## reaction Ni(CH2CHCH2)(Cp)* → Ni(CH2CHCH2)* + (Cp)* on Ni/Si-terminated NiSi(111) precovered with 2.6 H per nm², supercell area of 1.16 nm²
r2SCAN+rVV10//rev-vdW-DF2 results
remark: the same calculation in rev-vdW-DF2 missed its lab check on clean surfaces' barriers; the layer rearranges into a higher form than its reference, and a lower one may exist; the barrier may be too high, as the path starts above the reactants' lowest state; DFT didn't follow the whole path
barrier height from the adsorbed reactant to the transition state: 0.59 eV

## β-phase Si3N4(0001) at coverages of 6.0 NH2 nm⁻² and 6.0 NH nm⁻², reaction N-H* + GeF4 → N-GeF3* + HF (first ligand exchange), cell area 1.50 nm²
transition-state theory on HSE06-D3(BJ)//r2SCAN+rVV10 results
remark: r2SCAN+rVV10 missed its lab check on barriers
base-10 log of the elementary-step rate constant, in s⁻¹, from the adsorbed initial state at 100 °C: 1.9
base-10 log of the elementary-step rate constant, in s⁻¹, from the adsorbed initial state at 200 °C: 4.3
base-10 log of the elementary-step rate constant, in s⁻¹, from the adsorbed initial state at 300 °C: 5.8
base-10 log of the elementary-step rate constant, in s⁻¹, from the adsorbed initial state at 400 °C: 6.9